We ran DFT (r2SCAN) on an O atom (bonded to 2 In, 1 Ga and 1 Zn; 3.90 Å from the defect) at an O vacancy holding one H (charge -1; as H on metal; the missing O was bonded to 2 In and 1 Ga; nearest metals In at 1.9 Å, In at 2.1 Å, Ga at 2.9 Å, In at 3.1 Å and Ga at 3.2 Å) in In-Ga-Zn oxide (amorphous, 4:2:3 metal atomic ratio) (remark: not checked against measurements; a learned potential made the glass; it may ionize in a larger cell; metals trap two of the electrons, and in HSE06 such forms are almost never as stable as charge +1; includes a lasting rearrangement of the glass; without the cell's charged background, about 0.2 eV higher per unit of positive charge; with the core hole its sign may differ) and found that its initial-state chemical shift of the O 1s binding energy from its mean in the defect-free film is -0.02 eV and its initial-state ΔBE(O 1s) vs. the same atom without the defect is 0.06 eV.
We ran RPBE + dilute-defect thermodynamics on Si2 Ti1 in Cmcm (Si-rich by 0.2 at.%) (remark: the same calculation in r2SCAN missed its lab check on diffusion in compounds; a lower path may exist) and found that its Ea^eff (V_Ti, a axis, 300 °C), formation + migration is 3.75 eV, its total effective activation energy along a for diffusion by vacancy pairs (divacancies) at 300 °C, formation plus migration is 3.37 eV and its Ea,eff(Ti_i, ∥a, 300 °C), formation plus migration is 7.39 eV.
When wurtzite GaN with Ca on 8.33% of the cation sites and Si on 8.33% of the cation sites ((0001) film at -2% biaxial strain, one quasi-random Ga40Ca4Si4N48 cell) is calculated with r²SCAN+rVV10, the ρ is 5.747 g/cc, the ω_eff,⊥ of the polar phonons (⊥ c) is 563 cm⁻¹ and the effective polar phonon frequency parallel to c is 534 cm⁻¹.
When a K_{Si} center in 3C-SiC is calculated with hybrid DFT (HSE06), the shortest K–C bond length, q = +1 is 2.33 Å, the distance of the K atom from the lattice site, charge +1 is 0.04 Å, the shortest K–C bond length, q = 0 is 2.32 Å, the distance of the K atom from the lattice site, charge 0 is 0.02 Å, the shortest K–C bond length, q = -1 is 2.28 Å and the distance of the K atom from the lattice site, charge -1 is 0.24 Å.
We ran rev-vdW-DF2 on r²SCAN+rVV10 geometries on one HCl molecule in amorphous organosilicate dielectric (SiCOH) with a CH₂ bridge fraction of 0.25 (model composition Si₃₂C₁₆O₄₈H₃₂) (remark: not checked against measurements; the glass is a bond-switching model; in some cells the top is approximate, as no saddle converged, or what the saddle joins is unconfirmed, or the barrier is only a lower bound for its path, or a lower path may be missing) and found that its permeation energy barrier ΔE_perm (top of the easiest pathway through the glass, with the free gas as zero), median value for 5 cells is 0.80 eV and its median diffusion barrier over 5 cells (highest point on the lowest-barrier path through the glass, relative to the lowest-energy site) is 1.24 eV.
When the mean line of the regular Zr atoms inside the amorphous ZrO2 in a stack of amorphous ZrO2 on amorphous SiO2 is calculated with PBEsol on HSE06 geometries (remark: one small model of the interface), the site-to-site standard deviation of the initial-state Zr 3d binding energy shift is 0.24 eV.
When gaseous W(OSi(OH)(OSiH3)2)Cl4 is calculated with ωB97X-D3(BJ), the molecular dipole moment is 2.04 D.
When interstitial O in amorphous Ga-Zn oxide (Ga:Zn = 1:5) (at a site where it rests at charge 0 as a peroxide ion, with O bonded to Zn at 1.99 Å, Zn at 2.02 Å, and O bonded to Zn at 2.05 Å, Zn at 2.12 Å) is calculated with HISS (remark: a learned potential made the glass; not checked against measurements, and a related check on crystals missed; a single hole may be bound too weakly; one site in one model), the E_CBM - E(0/-1) is 1.60 eV, the E_CBM - E(-1/-2) is 1.74 eV, the acceptor ionization energy (0/-1) is 1.79 eV and the E(-1/-2) - E_VBM is 1.65 eV.
We ran DFT (r2SCAN) on a Zr_{Ga} center in Ga1 In1 O4 Zn1 in R3m and found that its Bader charge on Zr for defect charge state q = +1 is 2.61 e.
We ran DD-PBE0 on HSE06 geometries on Si on Zr's site in monoclinic ZrO2 in P21/c (charge +1, spin 1/2, about C1 symmetry, nucleus: Zr with 7 O at 2.03 to 2.29 Å, 2.12 Å from the atom with the most spin) (remark: the isotropic part lacks core polarization) and found that its ⁹¹Zr dipolar hyperfine term T (A∥ = a_iso + 2T) is 0.60 MHz.
When the etch step (*N)2(*NH)SiF + HCl(g) + NH3(g) → (*N)2SiClF···*NH2 + NH3(g) (HCl adding across the Si-N back bond (to *NH), with NH3 as the proton's relay) on β-Si3N4(0001) with 6.0 NH2 and 6.0 NH per nm² (1.50 nm² cell) is calculated with rev-vdW-DF2//r²SCAN+rVV10 (remark: not checked against measurements), the overall reaction energy (isolated reactants to isolated products) is 0.72 eV, the reaction energy from separated reactants to adsorbed products is 0.32 eV and the E_des of the gaseous product is 0.40 eV.
When θ-CuAl₂(001), Al-terminated: cyclo[CCH₂CH₂CHCHCH₂CH₂CH]* → cyclo[CCH₂CH₂CHCHCHCH₂CH]* + H* is calculated with rev-vdW-DF2, the C-H bond length in the transition state (breaking bond) is 1.63 Å, the TS imaginary mode frequency with a frozen slab (absolute value) is 921 cm⁻¹, the Bader charge on the adsorbate in the transition state (net) is -2.90 e and the zero-point energy contribution to the forward activation barrier is -0.22 eV.
We ran PBEsol on rescaled r²SCAN geometries (VASP) on Si on Al's site at the antiphase boundary on (111) in Al3Sc in Pm-3m (with a shift of 1/2[1-10], relative to its site in the bulk) (remark: not checked against measurements) and found that its site energy at 1.1 Å from the fault center with 8 Al and 4 Sc neighbors is -0.131 eV and its site energy at 1.1 Å from the fault center with 9 Al and 3 Sc neighbors is -0.034 eV.
We ran r²SCAN+rVV10//rev-vdW-DF2 on an adlayer of Cp on Al-terminated γ-TiAl(110) (1.37 nm² surface supercell) (remark: not checked against measurements; the slab's lower magnetic state isn't used) and found that its mean formation energy per adsorbate at 0.7 per nm², against CH₄(g) and H₂(g) is 6.08 eV, its mean formation energy per adsorbate at 1.5 per nm², against CH₄(g) and H₂(g) is 6.08 eV, its mean formation energy per adsorbate at 2.2 per nm², against CH₄(g) and H₂(g) is 6.15 eV, its mean formation energy per adsorbate at 2.9 per nm², against CH₄(g) and H₂(g) is 6.21 eV and its mean formation energy per adsorbate at 3.7 per nm², against CH₄(g) and H₂(g) is 6.35 eV.
When tetragonal (P42/nmc) Hf0.5Zr0.5O2 with Sc on 6.25% of the cation sites and compensating vacancies on 1.56% of the O sites (clamped to the polar phase's (001) plane at 0% biaxial strain, in its own lowest orientation, one quasi-random Hf15Zr15Sc2O63 cell) is calculated with r²SCAN+rVV10 (remark: this method missed its lab check), the energy relative to the polar orthorhombic Pca2_1 film is 40.4 meV per formula unit.
We ran scalar-relativistic r²SCAN on the isolated neutral Cl–Cu diatomic system (lowest electronic state found, relative to the separated-atom limit) (remark: not checked against measurements) and found that its interaction potential at an internuclear distance of 0.5 Å is 947.3 eV, its interaction potential at an internuclear distance of 0.6 Å is 521.0 eV, its interaction potential at an internuclear distance of 0.7 Å is 284.0 eV, its interaction potential at an internuclear distance of 0.8 Å is 161.7 eV, its interaction potential at an internuclear distance of 0.9 Å is 96.46 eV and its interaction potential at an internuclear distance of 1 Å is 59.33 eV.
We ran HSE06 on r²SCAN geometries on an In atom (bonded to 5 O; 3.92 Å from the defect) at an O vacancy holding two H (charge 0; as two H on metals; the missing O was bonded to 2 In, 1 Ga and 1 Zn; nearest metals In at 1.8 Å, Ga at 2.1 Å, Zn at 2.4 Å, In at 2.4 Å and In at 3.4 Å) in In-Ga-Zn oxide (amorphous, 2:3:1 metal atomic ratio) (remark: such values missed their lab check, which had only other elements; a learned potential made the glass; the sign means little, as η is near 1) and found that its C_Q (e²qQ/h) of ¹¹⁵In is 138 MHz.
When a Si atom (bonded to 2 O at 1.62 to 1.64 Å and 2 Si at 2.33 to 2.37 Å; 0.2 Å into the amorphous SiO2 from the interface) in a stack of SiO₂ on strain-free, (001)-oriented Si₀.₅Ge₀.₅ is calculated with hybrid DFT (HSE06) (remark: one small model of the interface; the alloy is an ordered stand-in), the Si IAO charge (ground state) is 0.97 e.
When the reaction CH3C(CH2)CC(CH2)CH3* + O* → CH3C(CH)CC(CH2)CH3* + OH* on Ru(10-11) is calculated with harmonic transition-state theory on rev-vdW-DF2 (remark: this method missed its lab check on barriers), the log10 of the forward rate constant in s⁻¹ at 200 °C, per site at unit coverages is 2.0, the log10 of the forward rate constant in s⁻¹ at 300 °C, per site at unit coverages is 4.0, the log10 of the forward rate constant in s⁻¹ at 400 °C, per site at unit coverages is 5.4 and the log10(k_rev/s⁻¹) at 300 °C, per site at unit coverages is 4.8.
When anatase TiO2 with 1 Ga for Ti and 1 Sb for Ti in 8 formula units (lowest arrangement found, stress-free, space group P-42m) is calculated with r²SCAN+rVV10 (remark: not checked against measurements), the theoretical energy band gap is 2.67 eV.
We ran RPBE on Zr on Si's site paired with one Si vacancy in Si2 Zr1 in Cmcm (remark: the same calculation in r2SCAN missed its lab check on diffusion in compounds) and found that its E_f,eff (300 °C, stoichiometric composition) is 3.94 eV.
We ran r²SCAN-D4//ωB97X-D3(BJ) on the gas-phase dissociative ionization e⁻ + CF2I2 → CFI2 + F⁺ + 2 e⁻ and found that its thermodynamic energy threshold E_thr at 0 K is 22.12 eV.
We ran harmonic transition-state theory on rev-vdW-DF2 on the reaction CH3NH* → CH2NH* + H* on Si-terminated TaSi2(10-12) (remark: this method missed its lab check on barriers; the surface itself rearranges) and found that its log10(k_rev/s⁻¹) at 300 °C, per site at unit coverages is 3.1.
When the model's 2 O atoms bonded to two Ti and two Zr in the orthorhombic Hf0.5Zr0.5O2 in a stack of orthorhombic Hf₀.₅Zr₀.₅O₂ capacitor with TiN(111) electrodes and an excess of 5.6 oxygen atoms per nm² is calculated with PBEsol on r²SCAN geometries (remark: atoms' shifts narrowly missed their lab check; one small model of the interface; the oxide has a head-to-head domain wall; the shift's zero is unsure by a few tenths of an eV), the mean initial-state O 1s binding-energy shift (relative to the mean line 3 to 5.5 Å from the metal in the orthorhombic Hf0.5Zr0.5O2) is -0.59 eV, the lowest initial-state O 1s binding-energy shift (relative to the mean line 3 to 5.5 Å from the metal in the orthorhombic Hf0.5Zr0.5O2) is -0.68 eV and the highest initial-state O 1s binding-energy shift (relative to the mean line 3 to 5.5 Å from the metal in the orthorhombic Hf0.5Zr0.5O2) is -0.50 eV.
We ran rev-vdW-DF2 on the (100) face of palladium with one hafnium atom incorporated substitutionally in its first atomic layer and found that its signed vertical distance of Hf above the clean slab's top atoms is -0.04 Å, its Hf displacement from the ideal lattice site is 0.04 Å, its Hf–Pd NN distance is 2.69 Å, its QTAIM charge of Hf is 1.57 e and its maximum host-atom displacement is 0.09 Å.
We ran r²SCAN+rVV10//rev-vdW-DF2 on the reaction (Cp)* → CHCHCHCHCH* on Rh(111) precovered with 9.9 O per nm² (1.01 nm² surface supercell) (remark: the same calculation in rev-vdW-DF2 missed its lab check on clean surfaces' barriers; the layer rearranges into a higher form than its reference, and a lower one may exist; the search may have missed a lower arrangement of the layer; the slab's lower magnetic state isn't used) and found that its transition-state energy relative to the adsorbed reactant is 1.88 eV, its reverse activation barrier from the adsorbed product is 0.41 eV and its change in apparent activation energy relative to the clean surface, both measured from the gas phase is 1.93 eV.
We ran r²SCAN+rVV10//rev-vdW-DF2 on Al(acac)(CH₃)₂* → Al(CH₃)₂* + acac* on the Al/Rh-terminated RhAl(110) surface (acac: acetylacetonate) (remark: this method puts whole depositions too far uphill) and found that its ΔrE for separately adsorbed species is 0.78 eV.
We ran DFT (r2SCAN) on an O atom (bonded to 2 In and 2 Zn; 3.74 Å from the defect) at an O vacancy holding one H (charge -1; as H on metal; the missing O was bonded to 1 Ga and 2 Zn; nearest metals In at 1.6 Å, In at 1.8 Å, Zn at 1.9 Å, Zn at 3.5 Å and In at 3.6 Å) in In-Ga-Zn oxide (amorphous, 5:1:3 metal atomic ratio) (remark: not checked against measurements; a learned potential made the glass; it may ionize in a larger cell; metals trap two of the electrons, and in HSE06 such forms are almost never as stable as charge +1; without the cell's charged background, about 0.2 eV higher per unit of positive charge; with the core hole its sign may differ) and found that its initial-state chemical shift of the O 1s binding energy from its mean in the defect-free film is -0.06 eV and its initial-state ΔBE(O 1s) vs. the same atom without the defect is -0.32 eV.
We ran RPBE//rev-vdW-DF2 on the reaction Co(NO)* → Co* + NO* on Si-terminated CoSi2(111) precovered with 2.7 Co per nm² (1.12 nm² surface supercell) (remark: the program warned about an electronic state) and found that its transition-state energy relative to the adsorbed reactant is 1.64 eV, its activation energy of the reverse reaction from the separately adsorbed products is 1.73 eV and its change in apparent activation energy relative to the clean surface, both measured from the gas phase is 0.19 eV.
We ran ωB97X-D3(BJ) on gaseous InH2⁺ (singlet, cation of: indium dihydride) and found that its vibrational wavenumber in the harmonic approximation (mode 1 out of 4, lowest first) is 656 cm⁻¹, its vibrational wavenumber in the harmonic approximation (mode 2 out of 4, lowest first) is 656 cm⁻¹, its vibrational wavenumber in the harmonic approximation (mode 3 out of 4, lowest first) is 2032 cm⁻¹ and its vibrational wavenumber in the harmonic approximation (mode 4 out of 4, lowest first) is 2095 cm⁻¹.
We ran r²SCAN+rVV10 on a neutral C atom on P's site in adsorbate-free InP(001) in the 2×4 mixed-dimer structure (surface cell area 2.77 nm²) (remark: a carrier lies partly on the slab's underside; includes a rearrangement of the surface) and found that its Bader charge of the C atom (in the top atomic layer) is -1.09 e.
We ran PBEsol on rescaled r²SCAN geometries (VASP) on interstitial K at the extrinsic stacking fault on (111) in Si in Fd3̄m (net charge +1, measured from its minimum-energy position in the bulk) (remark: not checked against measurements) and found that its site energy at 0.4 Å from the fault center with 10 Si neighbors is 0.006 eV and its site energy at 3.1 Å from the fault center with 6 Si neighbors is -1.476 eV.